Calculated properties

AgAlSiSe<sub>4</sub> (I-4, No. 82) by optB86b-vdW => volume per atom 25 A^3/atom